Task: estimate the r2SCAN result for an In atom (bonded to 6 O; 3.30 Å from the defect) at an O vacancy holding two H (charge 0; as two H on metals; the missing O was bonded to 1 In and 2 Ga; nearest metals Ga at 1.8 Å, In at 2.1 Å, Ga at 2.9 Å, Ga at 3.0 Å and Ga at 3.3 Å) in non-crystalline In-Ga oxide of metal composition In:Ga = 1:1 (remark: such values missed their lab check, which had only other elements; a learned potential made the glass; includes a lasting rearrangement of the glass).
Answer: C_Q(¹¹⁵In) 276 MHz and asymmetry ηQ of the quadrupole coupling tensor 0.72

Q: What does r2SCAN give for Y+Ta co-substituted ZrO2 with the tetragonal P42/nmc structure (cation-site fractions: 12.5% Y, 12.5% Ta) (unstressed, disorder represented by a single Zr24Y4Ta4O64 quasirandom cell) (remark: not checked against measurements)?
A: The mean electronic dielectric constant is 4.98.

Q: What does transition-state theory on RPBE//r2SCAN+rVV10 give for the reaction Cl* + H* → HCl(g) (recombinative desorption) at neighbouring atoms of two dimers in one row (Si-Cl and Si-H) on otherwise H-covered Si(001)-2×1 under −3.0% in-plane strain (lateral cell area of 2.22 nm²) (remark: r2SCAN+rVV10 missed its lab check on barriers; a state with two lone dangling bonds may have a lower, spin-polarized form; the products lie above the transition state; the saddle may be that of another motion)?
A: The log10 of k in 1/s for the activated step at a temperature of 400 °C is -6.4, the log10 of k in 1/s for the activated step at a temperature of 600 °C is -1.6, the log10 of k in 1/s for the activated step at a temperature of 800 °C is 1.5 and the log10 of k in 1/s for the activated step at a temperature of 1000 °C is 3.5.

Task: estimate the ωB97X-D3(BJ) result for the first-order saddle point for formation of WF5 and HF from WF6 and atomic H via gas-phase abstraction (S = 1/2 pathway).
Answer: breaking W–F bond length 1.91 Å, breaking-bond W-F MBO 0.82, length of the forming H–F bond 1.42 Å and MBO(H···F) for the bond being formed 0.18

Q: What does RPBE give for adsorbed Ru cluster of size n = 3 on Cu(111) (putative global minimum, unreacted with the surface) (remark: the same calculation in r2SCAN+rVV10 missed its lab check)?
A: The per-atom dissociation energy of the supported cluster into isolated adatoms is 1.17 eV, the energy required to detach a single atom from the cluster onto the bare surface as an isolated adatom is 1.85 eV, the energy per metal atom referenced to the bulk phase of the metal is 2.07 eV and the mean adsorption energy per atom relative to free atoms (positive = exothermic) is 3.91 eV.

Q: What does ωB97X-D3(BJ) give for the transition state of the gas-phase oxygen transfer Ir(acac) + N2O → IrO(acac) + N2 (triplet path; acac: acetylacetonate)?
A: The breaking N–O bond length is 1.22 Å, the breaking-bond N-O MBO is 1.61, the length of the forming Ir–O bond is 3.35 Å and the MBO(Ir···O) for the bond being formed is 0.09.

Q: What does r2SCAN give for extra O atom at an interstitial site near the SiO2/Si3N4 interface (5.5 Å from interface 1 in a-SiO2, bonded to 2 Si for q = 0 and to 2 Si for q = -2) (remark: one site in one model; a metastable level in HSE06; not converged with the cell's size; its depth differs with its charge; the same calculation in HSE06 missed its lab check)?
A: The (-1/-2) charge transition level above the a-Si3N4 VBM is 0.93 eV.

Q: What does r2SCAN + T-matrix and Boltzmann transport give for O_{P} in cubic AlP (off-centre O configuration, q = +1, n_def = 1 × 10^20 cm^-3, phonon–electron scattering omitted) (remark: this method missed its lab check on dopants that give free carriers; the defect's scattering is probably a little low)?
A: The average phonon-defect scattering rate at 1 THz is 0.16 ns⁻¹, the average phonon-defect scattering rate at 1.5 THz is 1.0 ns⁻¹, the average phonon-defect scattering rate at 2 THz is 4.3 ns⁻¹, the average phonon-defect scattering rate at 3 THz is 51 ns⁻¹, the average phonon-defect scattering rate at 4 THz is 86 ns⁻¹ and the average phonon-defect scattering rate at 6 THz is 110 ns⁻¹.

Q: What does HSE06 give for N_{O} in bixbyite In2O3 (neutral charge state with 1 unpaired electron)?
A: The minimum principal value of the onsite force-constant tensor Φii of the nitrogen atom is 6.4 eV/Å², the on-site IFC of N (intermediate axis) is 10.4 eV/Å² and the on-site force constant of N along the stiffest direction is 18.8 eV/Å².

Task: estimate the LDA result for polar orthorhombic (Pca21) ZrO2 with Lu on 6.25% of the cation sites and compensating vacancies on 1.56% of the O sites ((001) film at +2% biaxial strain, one quasi-random Zr30Lu2O63 cell, single domain, axis 1 the long one and 3 along the polarization as counted from fluorite) (remark: not checked against measurements).
Answer: stiffness tensor element c44 78 GPa, stiffness tensor element c55 72 GPa and stiffness tensor element c66 100 GPa

Task: estimate the PBE0-D3(BJ)//ωB97X-D3(BJ) result for the gas-phase dissociative ionization e⁻ + AuMe(CO) → AuMe + CO⁺ + 2 e⁻ (remark: not checked against measurements).
Answer: thermochemical reaction threshold ΔE(0 K) 15.56 eV

Task: estimate the r2SCAN+rVV10 result for the polar Pca2₁ phase of HfO2 with 6.25 cat.% B and compensating vacancies on 1.56% of O sites (fully relaxed, one Hf30B2O63 SQS, uniform shift-across (SA) switching path through Pbcm, O passing through the cation planes).
Answer: V‡ per cation site 32.43 Å^3 and calculated energy band gap (at the transition state) 3.71 eV

Q: What does transition-state theory on optB88-vdW//r2SCAN+rVV10 give for the reaction Si(nBu)(OH)3 → Si(nBu)(OH)2* + OH* (Si(nBu)(OH)3 = butyltrihydroxysilane) on clean ruthenium (0001) surface (surface cell area 1.01 nm², p = 10 Pa) (remark: r2SCAN+rVV10 missed its lab check on sticking probabilities)?
A: The lg(k/s⁻¹) for the reaction starting from the adsorbed state, 250 °C is 8.2.

Task: estimate the B2GP-PLYP-D3(BJ)//ωB97X-D3(BJ) result for ion-pair production in the gas phase (e + YI2 → YI⁺ + I⁻ + e) (remark: not checked against measurements).
Answer: thermochemical reaction threshold ΔE(0 K) 7.16 eV

Q: What does HSE06 on r2SCAN geometries give for an In atom (bonded to 5 O; 2.68 Å from the defect) at interstitial H (charge +1; as a hydroxyl; nearest metals Zn at 2.2 Å, Zn at 2.3 Å, In at 2.7 Å, In at 2.8 Å and Zn at 2.9 Å) in amorphous In-Zn oxide (In:Zn = 1:3) (remark: such values missed their lab check, which had only other elements; a learned potential made the glass)?
A: The C_Q(¹¹⁵In) is 329 MHz.

Task: estimate the ωB97X-D3(BJ) result for gaseous GeCl2(NH3)⁺ (doublet, cation of: amminedichlorogermanium).
Answer: Ge Hirshfeld charge 0.53 e, q_Hirshfeld per Cl atom -0.01 e, Hirshfeld ligand charge q(NH₃) 0.50 e, Hirshfeld Nα − Nβ for the Ge atom 0.61, spin population (Hirshfeld) of each chlorine atom 0.15 and Hirshfeld spin population on coordinated ammonia 0.08